Calculated properties

At the GGA-PBE level, neutral Va_W (next to 2 Mo, 1 S and 5 Te) in W₃MoS₄Te₄ in Pm (24-atom supercell, referenced to the pure elements) (remark: doubtful: it includes the strain energy of another functional's geometry) shows an E_f of 1.56 eV.
According to PBE+D3(BJ), neutral Va_As (site 1 of 8) in GaAlAs₂ in Cm (32-atom supercell, referenced to the pure elements) (remark: doubtful: it includes the strain energy of another functional's geometry) has an E_f of 3.24 eV.
According to GGA-PBEsol, neutral Al_Ga in ScGa₂AlN₄ in P-42m (32-atom supercell, referenced to the pure elements) has an E_f of -1.70 eV.
At the GGA-PBE level, neutral Liᵢ in alpha-quartz SiO₂ in P3₁21 (supercell of 27 atoms, under silicon-rich conditions) shows an E_f of 1.35 eV.
According to GGA-PBEsol, neutral Va_O (site 5 of 6) in Ga₃AlO₆ in Cm (30-atom supercell, referenced to the pure elements) has an E_f of 4.98 eV.
At the SCAN level, a neutral Hf vacancy (site 2 of 2) in Hf2GeSiO8 in I-4 (24-atom cell, from the pure elements) (remark: doubtful: it includes the strain energy of another functional's geometry) shows an E_f of 19.47 eV.
According to vdW-DF-cx, a neutral Al vacancy (site 2 of 4) in Al4Se3S in P3m1 (32-atom cell, from the pure elements) (remark: doubtful: it includes the strain energy of another functional's geometry) has an E_f of 2.64 eV.
According to SevenNet-0 (machine-learned potential), neutral Va_In (site 4 of 4) in In₄AlP₅ in Cm (30-atom supercell, referenced to the pure elements) has an E_f of 2.62 eV.
According to r²SCAN, neutral Hᵢ in cubic SrF₂ in Fm-3m (supercell of 24 atoms, under fluorine-rich conditions) has an E_f of 2.34 eV.
According to PET-OMAD-S (machine-learned potential), a neutral Sn-on-Ge antisite (site 1 of 5) in SnSi4Ge5 in Imm2 (30-atom cell, from the pure elements) has an E_f of 0.32 eV.
At the GGA-PBE level, neutral Gaᵢ in InGaN₂ in R3m (28-atom supercell, referenced to the pure elements) shows an E_f of 5.01 eV.
According to MACE-MPA-0 (machine-learned potential), a neutral Te-on-Se antisite in a sheet of Sb2SeTe2 (35-atom cell, from the pure elements) has an E_f of 0.11 eV.
At the GGA-PBEsol level, neutral Va_Ba in BaAl₄ in I4/mmm (in-plane strain: +1.5% biaxial, plane: (001), cell size: 25 atoms, μ_Al at the Al-rich limit) (remark: doubtful: it includes the strain energy of another functional's geometry) shows an E_f of 2.18 eV.
According to GGA-PBE, neutral Nᵢ in PdCo₃Si₈ in Cmmm (24-atom supercell, referenced to the pure elements) (remark: doubtful: it includes the strain energy of another functional's geometry) has an E_f of 1.81 eV.
At the r²SCAN level, neutral Va_Si (next to 1 Ge, 1 Mo, 4 Si and 4 W) in WMoGeSi₃ in P4mm (24-atom supercell, referenced to the pure elements) (remark: doubtful: it includes the strain energy of another functional's geometry) shows an E_f of 2.66 eV.
According to SevenNet-l3i5 (machine-learned potential), neutral Va_Cd in CdPtF₆ in R-3 (32-atom supercell, referenced to the pure elements) has an E_f of 5.77 eV.
According to PET-OMAD-S (machine-learned potential), neutral Hᵢ in C49 TiSi₂ in Cmcm (supercell of 30 atoms, under silicon-rich conditions) has an E_f of 0.76 eV.
According to GGA-PBEsol, neutral Va_I (next to 1 Ag and 3 Cu) in AgCuI₂ in P3m1 (36-atom supercell, referenced to the pure elements) has an E_f of 3.27 eV.
According to optB88-vdW, neutral Va_Zn in ZnSnAs₂ in R3m (28-atom supercell, referenced to the pure elements) (remark: doubtful: it includes the strain energy of another functional's geometry) has an E_f of 1.65 eV.
At the GGA-PBE level, a neutral Si vacancy (next to 2 Nb, 5 Si and 3 W) in NbWSi4 in C2/m (36-atom cell, from the pure elements) shows an E_f of 2.97 eV.
At the GGA-PBE level, neutral Va_Sn (site 2 of 3) in SnSiC₂ in P3m1 (36-atom supercell, referenced to the pure elements) (remark: doubtful: it includes the strain energy of another functional's geometry) shows an E_f of 5.21 eV.
According to PBE+D3(BJ), neutral Sn_S (site 3 of 4) in Sn₄S₄Se₃Te in P3m1 (36-atom supercell, referenced to the pure elements) has an E_f of 1.52 eV.
According to GGA-PBE, neutral Va_Hf (site 1 of 2) in HfC in P6₃mc (supercell of 32 atoms, under carbon-rich conditions) has an E_f of 7.85 eV.
According to MACE-MPA-0 (machine-learned potential), neutral Va_Si in NiSi in Pmmn (supercell of 32 atoms, under nickel-rich conditions) (remark: doubtful: it relaxed to a cell whose proportions differ from the given one's by over 8%) has an E_f of 0.44 eV.
According to SevenNet-0 (machine-learned potential), a neutral In vacancy (12-fold site) in AuIn4 in I4/mmm (25-atom cell, In-rich) has an E_f of 0.08 eV.
At the GGA-PBEsol level, neutral Va_In (next to 3 As and 1 Sb) in In₄PAs₂Sb in P3m1 (32-atom supercell, referenced to the pure elements) (remark: doubtful) shows an E_f of 2.49 eV.
At the PET-OMAD-S (machine-learned potential) level, a neutral Ga vacancy (site 1 of 4) in Ga4B2P5Sb in P3m1 (36-atom cell, from the pure elements) shows an E_f of 2.31 eV.
At the r²SCAN level, neutral Va_C (site 2 of 6) in SnSi₅C₆ in P3m1 (48-atom supercell, referenced to the pure elements) shows an E_f of 4.64 eV.
At the r²SCAN level, neutral Se_S in SnGeSSe in R3m (28-atom supercell, referenced to the pure elements) shows an E_f of 0.03 eV.
According to GGA-PBEsol, neutral Va_O (2-fold site) in monoclinic ZnWO₄ (24-atom supercell, referenced to the pure elements) has an E_f of 5.84 eV.
According to revTPSS, neutral Va_Si in beta-Si₃N₄ in P6₃/m (supercell of 28 atoms, under silicon-rich conditions) (remark: doubtful: it includes the strain energy of another functional's geometry) has an E_f of 11.48 eV.
According to GGA-PBEsol, neutral Va_Pb in SnPb₂Ge₃ in I-4m2 (30-atom supercell, referenced to the pure elements) has an E_f of 1.43 eV.